Simulation summary

Cs5AgCl4 (I4/mmm), +1.6% uniaxial strain along [001], other dimensions held by r²SCAN → strain energy Es 0.945 meV/atom, uniaxial stress (tension positive) 0.406 GPa
Ni2SnSb (P-6m2), +1.2% biaxial strain in the (0001) plane by MACE-MPA-0 (machine-learned potential) → strain energy Es 3.146 meV/atom, average of the two in-plane principal stresses (tension taken as positive) 2.350 GPa
B4PAsSb2 (I-42m), -1.5% biaxial strain in the (001) plane by TM → strain energy Es 5.889 meV/atom, average of the two in-plane principal stresses (tension taken as positive) -4.257 GPa
trigonal ZnSr2BaSi2O8 (P-3m1), (11-20)-plane biaxial strain: -0.75% by PET-OMat-S+D3(BJ) (machine-learned potential) → strain energy Es 1.006 meV/atom, average of the two in-plane principal stresses (tension taken as positive) -1.649 GPa
monoclinic Mo3SSe4Te (Cm), (100)-plane biaxial strain: -1.2% by LDA → strain energy Es 2.305 meV/atom, average of the two in-plane principal stresses (tension taken as positive) -1.581 GPa
B1 strontium monoxide, (001)-plane biaxial strain: +0.8% by rigid-ion Morse (force field) → strain energy Es 1.246 meV/atom, average of the two in-plane principal stresses (tension taken as positive) 1.433 GPa
hexagonal MoMgN2 (P63/mmc), strained +6.75% in shear between [0001] and [11-20] by vdW-DF → strain energy Es 22.67 meV/atom, shear stress σs 10.53 GPa
Pt2Mo-type VNi2 (Immm), +1.6% biaxial strain in the (010) plane, other dimensions held by MACE-MPA-0 (machine-learned potential) → strain energy Es 7.696 meV/atom, average of the two in-plane principal stresses (tension taken as positive) 6.356 GPa
monoclinic ordered Sn0.75Ge0.25Se (Pm), -2.25% uniaxial deformation along [010] by rVV10 → strain energy Es 1.875 meV/atom, uniaxial stress (tension positive) -0.944 GPa
orthorhombic Al3Ir3TiHf2Mg3 (Imm2), (001)-plane biaxial strain: -0.75% by GGA-PBEsol → strain energy Es 0.869 meV/atom, average of the two in-plane principal stresses (tension taken as positive) -1.185 GPa
tetragonal ordered Ge0.25Si0.75 (I-42d), +3% uniaxial deformation along [100] by GGA-PBEsol → strain energy Es 6.756 meV/atom, uniaxial stress (tension positive) 3.573 GPa
trigonal ordered Sn0.5Ge0.5 (P3m1), (11-20) plane strained biaxially by +1.5%, remaining dimensions unchanged by GFN1-xTB (tight binding) → strain energy Es 5.792 meV/atom, average of the two in-plane principal stresses (tension taken as positive) 2.130 GPa
orthorhombic AlPt2Sc3 (Immm), (001)-plane biaxial strain: -1% by MACE-MPA-0 (machine-learned potential) → strain energy Es 2.011 meV/atom, average of the two in-plane principal stresses (tension taken as positive) -1.708 GPa
cubic aluminium nitride (AlN) (F-43m), strained +3.6% in shear between [001] and [110] by MEAM (force field) → strain energy Es 4.130 meV/atom, shear stress σs 3.538 GPa
orthorhombic zinc metatitanate (ZnTiO3) (Cmc21), uniaxially strained by +3% along [010], zero transverse strain by SevenNet-0+D3(BJ) (machine-learned potential) → strain energy Es 5.031 meV/atom, uniaxial stress (tension positive) 4.906 GPa
tetragonal Al2SiTe (I-42d), strained +0.75% in shear between [001] and [100] by r²SCAN → strain energy Es 0.192 meV/atom, shear stress σs 0.311 GPa
Ba2SrCaS4 (P2/m), +0.75% uniaxial strain along [100] by r²SCAN → strain energy Es 0.337 meV/atom, uniaxial stress (tension positive) 0.496 GPa
rhombohedral Ga2In5P5As2 (R3m), (0001)-plane biaxial strain: +0.75% by r²SCAN → strain energy Es 1.259 meV/atom, average of the two in-plane principal stresses (tension taken as positive) 1.066 GPa
tetragonal ordered Sr0.5Ca0.5O (I41/amd), +3% uniaxial deformation along [110] by GGA-PBEsol → strain energy Es 6.481 meV/atom, uniaxial stress (tension positive) 4.505 GPa
tetragonal Al3Rh2Nb (P4/mmm), (001)-plane biaxial strain: -1% by PET-OMat-S (machine-learned potential) → strain energy Es 2.246 meV/atom, average of the two in-plane principal stresses (tension taken as positive) -2.470 GPa
trigonal carborundum (SiC) (P3m1), (11-20)-plane biaxial strain: +1.5% by Tersoff (force field) → strain energy Es 7.938 meV/atom, average of the two in-plane principal stresses (tension taken as positive) 8.178 GPa
rhombohedral ordered Cd0.4Zn0.6S0.4Se0.6 (R3m), (11-20)-plane biaxial strain: +1% by PET-OMAD-S (machine-learned potential) → strain energy Es 1.561 meV/atom, average of the two in-plane principal stresses (tension taken as positive) 1.061 GPa
cubic Cs2NaAlF6 (Fm-3m), +2% biaxial strain in the (001) plane, other dimensions held by r²SCAN → strain energy Es 3.408 meV/atom, average of the two in-plane principal stresses (tension taken as positive) 1.614 GPa
tetragonal BiLiOSe (P4/nmm), (001)-plane biaxial strain: -2.25% by MS1 → strain energy Es 8.968 meV/atom, average of the two in-plane principal stresses (tension taken as positive) -3.913 GPa
aluminium arsenide (AlAs), (111)-plane biaxial strain: -0.5% by GFN1-xTB (tight binding) → strain energy Es 0.445 meV/atom, average of the two in-plane principal stresses (tension taken as positive) -0.658 GPa
orthorhombic cobalt monogermanide (CoGe) (Pnma), (010)-plane biaxial strain: -2% by PET-OMAD-S (machine-learned potential) → strain energy Es 3.219 meV/atom, average of the two in-plane principal stresses (tension taken as positive) -2.002 GPa
tetragonal Sn4Ni (I4/mmm), (001)-plane biaxial strain: -2.4% by GGA-PBEsol (remark: doubtful) → strain energy Es 14.41 meV/atom
orthorhombic ordered Sc0.25Ga0.25Al0.5N (Pmm2), (001)-plane biaxial strain: +1.5% by r²SCAN → strain energy Es 3.271 meV/atom, average of the two in-plane principal stresses (tension taken as positive) 3.044 GPa
rhombohedral silver thioaluminate (AgAlS2) (R-3m), (0001)-plane biaxial strain: +1% by r²SCAN → strain energy Es 1.689 meV/atom, average of the two in-plane principal stresses (tension taken as positive) 1.430 GPa
tetradymite (Bi2Te2S), strained +3.6% in shear between [11-20] and [0001] by rev-vdW-DF2 → strain energy Es 2.567 meV/atom, shear stress σs 0.685 GPa
tetragonal GeSi2 (I-4m2), -2.4% uniaxial deformation along [001] by GFN1-xTB (tight binding) → strain energy Es 3.214 meV/atom, uniaxial stress (tension positive) -1.825 GPa
rhombohedral ordered Sn0.2Ge0.8Se0.8Te0.2 (R3m), (0001) plane strained biaxially by +1.5%, remaining dimensions unchanged by LDA → strain energy Es 4.480 meV/atom, average of the two in-plane principal stresses (tension taken as positive) 1.982 GPa